First-principles data

## GeS2 in the amorphous state, reaction S-S + H2O → S-OH + H-S of one molecule with one S-S bond, reacting bond 2.06 Å long, chosen for a low transition-state energy, attacked atom S bonded to 1 S and 1 Ge, leaving atom S bonded to 1 S and 1 Ge, angle 100° to the bond
r2SCAN on r2SCAN+rVV10 geometries results
remark: the same calculation in r2SCAN+rVV10 missed its lab check on reaction energies; a learned potential made the glass
product-state energy with the free molecule plus empty glass as the zero of energy (negative = more stable): 1.06 eV

## SiO2 on Si0.75Ge0.25(001) strained to Si, O atom (bonded to 2 Si at 1.61 to 1.67 Å with an angle of 131°; 3.1 Å from the defect's centre; 1.5 Å into the amorphous SiO2 from the interface) at a Si dangling bond (backed by two Si and one Ge, a centre of the Pb family) (charge -1; 0.7 Å into the Si0.75Ge0.25 from the interface) in a stack
HSE06 results
remark: one small model of the interface; the alloy is an ordered stand-in
IAO atomic charge of oxygen in the electronic ground state: -0.92 e

## acidic hydrolysis of the Si-Si bond of SiH2F-SiH3 (Si cluster model) by H3O⁺(aq), 3 additional explicit water molecules, 1 M etchant, associative mechanism
ωB97M-V/C-PCM//B3LYP-D4 results
remark: this method missed its lab check; the change with temperature is unreliable; probably too high, as the hydronium must stay beside the bond
per-bond log10 TST rate (rate in s⁻¹) for 1 M etchant at T = 80 °C: -14.9
per-bond log10 TST rate (rate in s⁻¹) for 1 M etchant at T = 160 °C: -11.6

## α-cristobalite SiO2(101) with 4.9 single silanols per nm², gain peak (mostly the bend of OH bonded to Si; the lower in wavenumber of 2 such) in the infrared difference spectrum (after less before, reacting groups only, field normal to the surface, 20 cm-1 line width) of the step O-H* + SiMe3(NC4H8) → O-SiMe2(NC4H8)* + CH4, 1.6 nm² cell
r2SCAN+rVV10 results
remark: such values missed their lab check in r2SCAN+rVV10; the product may have lower forms
harmonic vibrational frequency: 1050 cm⁻¹

## reaction Mo(PhMe)2* → Mo(cyclo[C(CH2)CHCHCHCHCH])(PhMe)* + H* on Mo(110) precovered with 9.1 NH per nm², cell cross-section 1.75 nm^2
harmonic transition-state theory on rev-vdW-DF2 results
remark: this method missed its lab check on clean surfaces' barriers; the layer has a lower arrangement that the search missed; the barrier may be too high, as the path starts above the reactants' lowest state; the layer rearranges into a higher form than its reference, and a lower one may exist; may be too fast, as any rise to the separated fragments isn't counted
decadic logarithm of the forward rate coefficient in s⁻¹ at 200 °C: 5.8
decadic logarithm of the forward rate coefficient in s⁻¹ at 300 °C: 7.1
decadic logarithm of the forward rate coefficient in s⁻¹ at 400 °C: 8.0

## h-BN in P63/mmc, B on N's site next to N on B's site, at the measured lattice, charge +1, spin 1/2, about Cs symmetry, nucleus: N with 1 N at 1.34 Å and 2 B at 1.45 to 1.54 Å, with the most spin
HSE06 results
¹⁴N principal hyperfine coupling constant (smallest in magnitude): -5.31 MHz
intermediate-magnitude principal value of the ¹⁴N hyperfine tensor: -5.42 MHz
principal ¹⁴N hyperfine coupling constant of largest magnitude: 54.8 MHz
core-polarization correction to the ¹⁴N Fermi-contact hyperfine coupling: -19.7 MHz

## reaction Ti(N(CH3)2)2Cl2* → Ti(N(CH3)2)Cl2* + N(CH3)2* on Si-terminated C54-TiSi2(111) precovered with 3.7 N(CH3)2 per nm², cell cross-section 1.36 nm^2
r2SCAN+rVV10//rev-vdW-DF2 results
remark: the same calculation in rev-vdW-DF2 missed its lab check on clean surfaces' barriers; the barrier may be too high, as the path starts above the reactants' lowest state; the layer rearranges into a higher form than its reference, and a lower one may exist; it binds differently on the clean surface
ΔETS relative to the clean surface (gas-phase reference for both): 3.38 eV

## gaseous GeF3I, name: trifluoroiodogermane
binary-encounter-Bethe (BEB) theory on G0W0 levels//ωB97X-D3(BJ) results
remark: not checked against measurements
Maxwellian electron-impact ionization rate coefficient at Te = 2 eV: 1.5e-16 m³/s
Maxwellian electron-impact ionization rate coefficient at Te = 3 eV: 1.5e-15 m³/s
Maxwellian electron-impact ionization rate coefficient at Te = 5 eV: 1.1e-14 m³/s
Maxwellian electron-impact ionization rate coefficient at Te = 10 eV: 6.4e-14 m³/s

## cubic Y2O3 in Ia-3, Ge on Y's site next to Ge on Y's site, charge -1, spin 1/2, on the Y site with 6 O at a mean 2.28 Å and the Y site with 6 O at a mean 2.28 Å, about C1 symmetry, nucleus: O with 1 Ge at 1.78 Å and 2 Y at 2.22 to 2.50 Å, 1.78 Å from the atom with the most spin
DD-PBE0 on HSE06 geometries results
remark: this charge is never the stable one
isotropic part of the ¹⁷O hyperfine tensor: -49.7 MHz
uniaxial hyperfine constant b of the oxygen-17 nucleus (A∥ = a + 2b): -18.1 MHz
¹⁷O quadrupolar coupling constant CQ: -5.20 MHz
integrated spin magnetization in the atom's Voronoi volume: 0.102 electrons

## HF2⁻-induced Si–O bond scission in Si(CH3)2(OH)–OSi(OH)3 (low-k OSG cluster model) in aqueous solution, 3 additional explicit water molecules, 1 M etchant, associative mechanism
ωB97M-V/SMD//B3LYP-D4 results
remark: this method missed its lab check; no saddle was found, so a constrained structure stands in for it
electronic energy of TS2 (Si-O bond cleavage and H transfer) relative to the separated reactants: -13.3 kJ/mol

## oxygen vacancy in amorphous mixed In–Zn oxide, metal ratio In:Zn = 1:1, sample #4, 162 atoms
HISS + transition-state theory with r2SCAN prefactors results
remark: a learned potential made the glass; not checked against measurements
trap-limited defect diffusivity at 200 °C as log10(D in cm²/s), EF at the CBM, trapping in charge state 0: -18.6
trap-limited defect diffusivity at 300 °C as log10(D in cm²/s), EF at the CBM, trapping in charge state 0: -15.6

## hydrogen-terminated silicon (111) surface (one H per topmost atom) after replacing 0.9 hydrogen atoms per square nanometer with iodine, recoil ejection of SiI from the surface, 1.15 nm² cell, 0 K, initial velocity along the outward normal given to the whole SiI unit, which is anchored by 3 Si-Si bonds and whose Si sits 2.49 Å below the top atom
r2SCAN molecular dynamics results
remark: this method missed its lab check on differences between elements' cohesive energies; a weaker kick already tears the group apart; the threshold for a recoil of one of its atoms alone could be quite different
critical recoil energy: 30.0 eV
threshold recoil energy as a multiple of the removal energy without relaxation: 4.74

## H2O adsorbed on Al/Cu-terminated η2-CuAl(001) (axes b < c < a)
rev-vdW-DF2 results
ΔZPE of adsorption: 0.08 eV
net charge of the adsorbed species by Bader analysis: -0.13 e
work function change upon adsorption at one adsorbate per 1.23 nm²: -0.29 eV
upper end of the adsorbate's harmonic vibrational spectrum: 3536 cm⁻¹

## Ir(111) surface with a 1/4 ML (2×2) oxygen overlayer in fcc hollow sites, Cl atom (in Cl4Mo; bonded to Mo, and to Ir of the surface; Cl-Mo 2.50 Å, Cl-surface Ir 2.40 Å; one of 2 alike) of reacted MoCl5 (split into Cl4Mo (on Ir and O) and Cl (on Ir)), adsorbed at an areal density of 0.98/nm²
r2SCAN ΔSCF on r2SCAN+rVV10 geometries results
remark: not checked against measurements; other products may be lower
Cl 2p3/2 binding energy shift relative to Cl bonded to H in gas-phase HCl (work function of the adsorbate-free surface added): -3.61 eV
Cl 2p3/2 BE shift, initial-state part (adsorbate-free surface WF added, reference: Cl bonded to H in gas-phase HCl): 0.89 eV
Cl 2p3/2 BE shift due to final-state effects, referenced to Cl bound to H in HCl vapor (WF of the adsorbate-free surface added to the BE): -4.50 eV

## Co(0001) (clean surface), ordered monolayer of the amine C10H6F17N (R-NH2 → RNH2*, R = 1H,1H,2H,2H-perfluorodecyl)
r2SCAN+rVV10 on rev-vdW-DF2 geometries results
remark: not checked against measurements; a small difference, which magnifies errors
ΔE_rxn per additional molecule for a coverage change from 2.72 to 3.17 nm⁻² (exothermic if negative): -2.4 eV
ΔE_rxn per additional molecule for a coverage change from 3.17 to 3.81 nm⁻² (exothermic if negative): -1.6 eV

## bare Pt(111), ordered monolayer of the carboxylic acid C9H18O2 (R-COOH → RCOO* + ½ H2, R = octyl), 3.75 molecules per nm², 1 per cell
r2SCAN+rVV10 on rev-vdW-DF2 geometries results
remark: not checked against measurements
SAM formation energy per molecule vs the unfunctionalized surface and gas-phase precursor (negative if exothermic): -0.95 eV
work function of the unfunctionalized surface: 5.85 eV

## amorphous indium-zinc oxide (5:1 In:Zn), In atom (bonded to 5 O; 3.90 Å from the defect) at interstitial H (charge +1; as a hydroxyl; nearest metals In at 2.5 Å, In at 2.6 Å, In at 2.7 Å, In at 2.8 Å and In at 3.2 Å)
r²SCAN results
remark: not checked against measurements; a learned potential made the glass; without the cell's charged background, about 0.2 eV higher per unit of positive charge; with the core hole its sign may differ
ΔEB(In 1s, initial state) with respect to the pristine-film In average: -0.29 eV
defect-induced initial-state shift in the In 1s binding energy of the same atom: -0.08 eV

## SnO2 in the amorphous state, one He atom
transition-state theory on PBE0-D3(BJ) on r2SCAN+rVV10 geometries results
remark: not checked against measurements; a learned potential made the glass; uncertain by an order of magnitude or more; a real film may be far more permeable
median log10 gas permeability over 5 cells (mol·m⁻¹·s⁻¹·Pa⁻¹, dilute limit, 25 °C): -43.1
median log10 gas permeability over 5 cells (mol·m⁻¹·s⁻¹·Pa⁻¹, dilute limit, 200 °C): -32.0
median log10 gas permeability over 5 cells (mol·m⁻¹·s⁻¹·Pa⁻¹, dilute limit, 400 °C): -26.4

## amorphous indium-gallium oxide (1:5 In:Ga), Ga atom (with a share of the trapped electrons; neighbours O at 1.95, 1.97 and 2.00 Å; H at 1.77 Å; nearest metal Ga at 2.52 Å; 1.34 Å from the defect) at an O vacancy holding one H (charge -1; as H on metal; the missing O was bonded to 1 In and 2 Ga; nearest metals Ga at 1.3 Å, Ga at 2.0 Å, In at 2.2 Å, Ga at 3.5 Å and Ga at 3.6 Å)
r²SCAN results
remark: such values missed their lab check; a learned potential made the glass; metals trap two of the electrons, and in HSE06 such forms are almost never as stable as charge +1
C_Q(⁷¹Ga): 17.5 MHz
EFG asymmetry parameter η: 0.75

## a 2-atom Nb cluster on TiN(111), with a full layer of NH in the places of the next N, lowest flat-lying form
r2SCAN+rVV10 results
remark: an idealized termination
smallest Nb-Nb separation within the cluster: 2.72 angstrom
closest contact with a surface N atom: 1.99 angstrom
Bader charge transfer from the cluster to the support (positive when the cluster loses electrons): 2.11 e
sum of the Hirshfeld spin moments of the cluster atoms: 1.0 Bohr magnetons
cluster/support interaction energy with the isolated cluster kept at its adsorbed geometry (positive for attraction): 7.35 eV

## addition Ta((CH3)3CN)(N(CH3)2)3(g) + SiH2Cl2(g) → Ta(SiH2ClNC(CH3)3)(N(CH3)2)3Cl(g)
ωB97M-V//ωB97X-D3(BJ) results
Eckart κ(T) for the highest transition state at T = 100 °C: 1
Eckart κ(T) for the highest transition state at T = 200 °C: 1
Eckart κ(T) for the highest transition state at T = 300 °C: 1
Eckart κ(T) for the highest transition state at T = 400 °C: 1

## amorphous indium-zinc oxide (1:3 In:Zn), O atom (bonded to 4 Zn; 2.80 Å from the defect) at an O vacancy holding one H (charge +1; as H on metal; the missing O was bonded to 1 In and 3 Zn; nearest metals Zn at 1.8 Å, Zn at 2.0 Å, In at 2.4 Å, Zn at 2.5 Å and Zn at 3.0 Å)
r²SCAN results
remark: such values missed their lab check; a learned potential made the glass; the sign means little, as η is near 1
¹⁷O quadrupole coupling constant (C_Q): -1.39 MHz
EFG asymmetry parameter η: 0.96

## interstitial C diffusion along the (011) twin boundary in MnP-type NiSi
RPBE results
remark: not checked against measurements
E_seg relative to the same defect in bulk NiSi (negative = bound): -0.59 eV

## C in No. 227, interstitial F atom (F_i), defect charge -1, concentration 1e20 cm⁻³, carrier-phonon scattering not included
r2SCAN + T-matrix and Boltzmann transport results
remark: this method missed its lab check on dopants that give free carriers; may not be converged in the phonon mesh; rough, as an atom is too loosely held to be harmonic
κL (300 K, massless defect, IFC perturbation only): 630 W m⁻¹ K⁻¹

## Ru in No. 194, ordered substitutional alloy with Pd occupying 1/16 of the Ru sites, cell formula Ru15Pd, SG P-6m2, charge 0
RPBE results
average lattice parameter a referred to the host unit cell: 2.739 angstrom
average lattice parameter c referred to the host unit cell: 4.326 angstrom

## bixbyite In2O3 in Ia-3, Hg on In's site, on the In site with 6 O neighbours at a mean 2.19 Å, net spin 1 μB at charge 0 and 0 μB at charge -1
HISS results
remark: the host also self-traps holes; from an extrapolated curve; such barriers missed their lab check, and real ones can be far lower
classical hole capture barrier at charge -1 from the configuration coordinate diagram: 0.35 eV

## a free-standing (110) film of 8 cation layers cut from polar orthorhombic (Pca21) ZrO2, polar axis c, with 1 × (3 O replaced by 2 N) on each face per 37 Å² cell
HSE06 on r2SCAN+rVV10 geometries results
remark: not checked against measurements; the k-mesh can miss a band edge
Eea averaged over the two sides: 1.11 eV

## hydroxylated alpha-phase Al2O3 (0001) with 15.3 × 10¹⁴ bridging OH groups per cm², Cl atom (in Cl2OV; bonded to V; accepting an H bond from O; Cl-V 2.24 Å) of the adsorbed product of the step O-H* + VOCl3 → O-VOCl2* + HCl, adsorbed at an areal density of 0.73/nm²
HSE06 ΔSCF on r2SCAN+rVV10 geometries results
remark: its lab check passed, but had no case like this; the product may have lower forms
Cl 2p3/2 BE (vs. E_vac of the adsorbate-free surface, one-point calibration to experiment): 202.65 eV

## WO3 in the amorphous state, reaction W-O + H2 → W-H + H-O of one molecule with one W-O bond, minimum encountered when sampling such bonds
PBE0-D3(BJ) on r2SCAN+rVV10 geometries results
remark: the same calculation in r2SCAN+rVV10 missed its lab check on reaction energies; a learned potential made the glass; its cells are open ones, with large voids; the search is unsure in glasses with a metal; reducing the cations instead may be far more favourable; the attacked bond doesn't fully break
product-state energy with the free molecule plus empty glass as the zero of energy (negative = more stable): -0.59 eV

## the reaction AlCl3* → AlCl2* + Cl* on Al/Sc-terminated Al3Sc(111) precovered with 16.4 Al per nm², 1.16 nm² cell
RPBE//rev-vdW-DF2 results
remark: the surface itself rearranges; an adsorbed state may be short-lived; further bonds break past the saddle
energy barrier for the surface reaction from the adsorbed initial state: 0.43 eV

## amorphous Ga-Zn oxide (Ga:Zn = 1:5), O atom (of a hydroxyl; neighbours Ga at 1.90 Å (which has 4 O), Zn at 2.08 Å (4 O), Zn at 2.26 Å (5 O); H at 1.012 Å; 1.01 Å from the defect) at interstitial H (charge +1; as a hydroxyl; nearest metals Ga at 2.4 Å, Zn at 2.4 Å, Zn at 2.5 Å, Ga at 2.6 Å and Zn at 2.7 Å)
r²SCAN results
remark: not checked against measurements; a learned potential made the glass; without the cell's charged background, about 0.2 eV higher per unit of positive charge; with the core hole its sign may differ
ΔEB(O 1s, initial state) with respect to the pristine-film O average: 0.97 eV
defect-induced initial-state shift in the O 1s binding energy of the same atom: 1.27 eV

## the reaction CH2C(C)CH* → CH2CC* + CH* on Al/Cu-terminated θ-CuAl2(101)
rev-vdW-DF2 results
remark: this method missed its lab check
energy barrier for the surface reaction from the adsorbed initial state: 1.49 eV